Simulation summary

An In atom (neighbours O at 2.03, 2.10, 2.13, 2.15 and 2.22 Å; nearest metal Ga at 3.09 Å; 2.47 Å from the defect) at an O vacancy (charge +1; the missing O was bonded to 1 In and 2 Ga; nearest metals Ga at 1.8 Å, Ga at 2.0 Å, In at 2.5 Å, In at 3.2 Å and Ga at 3.7 Å) in InGaZnO4 quenched into the amorphous state at 3 K ps⁻¹ was studied in HSE06 on r2SCAN geometries (remark: not checked against measurements; a learned potential made the glass; this method's Ga and In couplings were 30 to 70% too small in two measured radicals; the isotropic part lacks core polarization; this form is never the stable one in HSE06), where its ¹¹⁵In isotropic hyperfine coupling constant equals -21.6 MHz, its weakest principal hyperfine coupling to the indium-115 nucleus equals -13.3 MHz, its ¹¹⁵In HFCC (intermediate-magnitude principal component) equals -25.6 MHz and its principal hyperfine parameter A_ii of ¹¹⁵In (largest in magnitude) equals -25.9 MHz.